DFT results

FeZn2Al6 [P-62m] by r2SCAN meta-GGA → density of states within about 0.4 eV of the Fermi level 0.374 states/eV per atom
BaMnIrAs2 [I-4m2] by DFT (PBEsol) (remark: not the ground state) → volume 20.4 Å³ per atom
CaCuAl(100) surface [No. 139], 6.5 Å thick film by DFT (PBEsol) → surface energy 0.99 J/m²
Cs2SrMnBr6(10-10) surface [No. 164], 20.0 Å thick film by HISS → calculated band gap 5.14 eV
TiW3 [No. 225], neutral vacant titanium site (Va_Ti), 32-atom host supercell, W-rich regime by r2SCAN meta-GGA → defect formation energy 3.55 eV
LaCu2Au [Cmcm] by r2SCAN meta-GGA → density of states within about 0.4 eV of the Fermi level 0.509 states/eV per atom, shear modulus (Hill average) 25.66 GPa, Young's modulus (Hill average) 69.64 GPa, energy of mixing from LaAu3 and LaCu3 in the P63/mmc structure -29.84 meV/atom, Poisson's ratio (Hill average) 0.357, longitudinal speed of sound in a polycrystal 3.485 km/s
Sc4IrCu2Zn(10-10) surface [No. 166], 5.3 Å thick film by MACE-MPA-0 (machine-learned potential) → surface energy 1.35 J/m²
In5GaNP4As [R3] by HSE06 hybrid DFT → volume 23.2 Å³ per atom
WMoRhCo5 [Amm2] by r2SCAN meta-GGA → density of states within about 0.4 eV of the Fermi level 0.636 states/eV per atom, spin polarisation near the Fermi level 3.04 %, largest spin moment on one atom 0.953 μB
MnRh5In4 [No. 123] by MACE-MPA-0 (machine-learned potential) → volume 16.4 Å³ per atom
SnPt2O6, neutral O vacancy (next to 3 Pt) in a sheet, 27-atom cell, from the pure elements by GAM (remark: doubtful: it includes the strain energy of another functional's geometry) → defect formation energy 1.53 eV
Cs2RbMnO4(100) surface [No. 44], 9.4 Å thick film by r2SCAN+rVV10 → largest spin moment on one atom 1.541 μB
wurtzite ZnO [P63mc] by PBEsol0 → calculated widest gap near the Fermi level 3.093 eV, calculated gap between filled and empty levels 3.093 eV [observed: band gap 3.37 eV (wurtzite)]
CaSc2Pd2 [P4/mbm], (100) surface, 7.8 Å film by HISS → calculated band gap 0.00 eV
LaCoIr [No. 74], platinum-for-cobalt substitution (Pt_Co), 25% Pt substitution by PBEsol+SOC → density of states within about 0.4 eV of the Fermi level 0.998 states/eV per atom
Pt2Sn3(10-11) surface [No. 167], 11.1 Å thick film by HSE06 hybrid DFT → work function 4.38 eV
LaZn4 [Cmcm], neutral Zn vacancy (site 3 of 3), 30-atom cell, Zn-rich by r2SCAN meta-GGA → defect formation energy 1.30 eV
Ti2CoAl3 [No. 194], ruthenium-for-cobalt substitution (Ru_Co), 25% Ru substitution by SOGGA → density of states within about 0.4 eV of the Fermi level 0.970 states/eV per atom, spin polarisation near the Fermi level 2.98 %, net spin moment of the cell 5.606 μB, largest spin moment on one atom 0.470 μB
In3Ga5Sb8 [Pmm2], neutral Ga-on-In antisite (site 3 of 3), 32-atom cell by B3PW91 → calculated widest gap near the Fermi level 0.394 eV, calculated gap between filled and empty levels 0.394 eV
Ni4AgS8 [F-43m], (001) surface, 14.4 Å film by DFT (PBEsol) → density of states within about 0.2 eV of the Fermi level 0.471 states/eV per atom
MgSn2 [C2/m] by MS0 → density of states within about 0.2 eV of the Fermi level 0.404 states/eV per atom
BaLaAl2Ge2 [No. 164], neutral aluminum on the germanium site (Al_Ge), 54-site supercell by HISS (remark: doubtful: the cells may differ in a second way, such as a distortion that only some of them made, so their differences needn't come from the stated change) → density of states within about 0.4 eV of the Fermi level 0.339 states/eV per atom
InGeTe [No. 166] by MACE-MPA-0+D3(BJ) (machine-learned potential) (remark: without LO-TO splitting) → top optical phonon 244 cm⁻¹
InGaAl4P6 [P3m1], Zn substituting for In, 1 in 4 by HSE06 hybrid DFT (remark: doubtful: the k-mesh, or the interpolation on it, may be too coarse) → calculated widest gap near the Fermi level 1.675 eV
Sr2In3 [Fdd2], (100) surface, 11.3 Å film by DFT (PBEsol) → surface energy 0.72 J/m²
CaAuSb, (10-10)-oriented film, ca. 8 Å thick by N12-SX (remark: doubtful: this k-mesh is coarse for a metal) → ionization potential 4.31 eV
Zn3Cd5Hg2Se2Te8 [Pm] by PET-OMat-S (machine-learned potential) → volume 33.1 Å³ per atom
LaO2 [No. 71], zirconium-for-lanthanum substitution (Zr_La), on 1 of 10 sublattice sites by DD-PBE0 → calculated widest gap near the Fermi level 3.052 eV, calculated gap between filled and empty levels 3.052 eV, net spin moment of the cell 1 μB, largest spin moment on one atom 0.394 μB
Ti8Co6PdPt [No. 10] by DFT (PBEsol) (remark: doubtful) → mean distance from Pt to its 14 nearest neighbours 2.787 Å, mean distance from Pd to its 14 nearest neighbours 2.797 Å
Sr2PdAuIn4 [No. 38] by r2SCAN meta-GGA → energy of formation -0.67 eV per atom
SrCa5O6 [No. 12], bismuth-for-calcium substitution (Bi_Ca) (site 1 of 3), on 1 of 15 sublattice sites by DFT (PBEsol) → substitution energy 5.79 eV
Pt3ZnSb2 [No. 63] by DFT (PBEsol) → energy of formation -0.41 eV per atom